Simulation summary

Within DFT (PBEsol), orthorhombic Ba4La4Sb3As in Amm2, no. 38 (remark: doubtful: it relaxed to a cell whose proportions differ from the given one's by over 8%) is found to have a polycrystalline longitudinal sound velocity of 3.039 km s⁻¹, a polycrystalline transverse sound velocity of 1.601 km s⁻¹ and a θD from the mean sound velocity of 162.3 K.
Within PET-OMat-S (machine-learned potential), the orthorhombic Ba2SrCl6 (100) surface in Immm, no. 71 (10.1 Å thick) is found to have an E_surf of 0.23 J/m^2.
Within MACE-MPA-0 (machine-learned potential), the tetragonal Ti2Sn (001) surface in I4/mmm, no. 139 (9.0 Å thick) is found to have an E_surf of 2.26 J/m^2.
the orthorhombic TiPdSi (010) surface in Pnma, no. 62 (3.7 Å thick) was studied in r2SCAN+D3(BJ), where its work function Φ equals 4.48 eV.
orthorhombic ErZn2 in Imma, no. 74 was studied in r2SCAN meta-GGA, where its magnetization M equals 0.99 μB/atom.
hexagonal Pd6AlSn2 in P-62m, no. 189 was studied in DFT (PBEsol), where its lowest Γ-point phonon frequency excluding acoustic modes (imaginary reported as negative) equals 81.15 cm^-1.
monoclinic CaMgSn2P4O16 in C2/m, no. 12 was studied in PBEsol+D3(BJ), where its electron effective mass m* equals 0.60 m₀.
Within HISS, orthorhombic FeCoNi5Pt in Immm, no. 71 (remark: doubtful: the cell isn't fully relaxed) is found to have a theoretical electronic band gap of 0.00 eV.
Within r2SCAN+D3(BJ), a sheet of In3Ga5Se4S4 in Pm (1 layer) is found to have a formation energy of -0.67 eV per atom.
monoclinic GaAl3InBP6 in Cm, no. 8 was studied in DFT (PBEsol), where its V/N equals 19.5 Å^3/atom.
Neutral aluminum on the nickel site (Al_Ni) (13-fold site) in tetragonal RuPtNi2Al2 in P4mm, no. 99 (24 atoms per supercell, pure elements as reference) was studied in r2SCAN+rVV10, where its formation energy E_f equals -0.51 eV.
tetragonal Zn2TeS in P-4m2, no. 115 was studied in HSE06 hybrid DFT, where its theoretical electronic band gap equals 1.93 eV. Measurements on ZnS0.5Te0.5 (alloy) find a band gap of 2.36 eV.